Task: estimate the hybrid DFT (HSE06) result for AgNbS3 (space group Cmcm, No. 63).
Answer: computed E_g 0.28 eV

Q: What does DFT (r2SCAN) give for Ca2Ni4AlGe3 (space group P-4m2, No. 115)?
A: The mean Bader charge on calcium atoms is 1.39 e, the mean Bader charge on nickel atoms is -0.75 e, the mean Bader charge on aluminum atoms is 1.53 e and the mean Bader charge on germanium atoms is -0.43 e.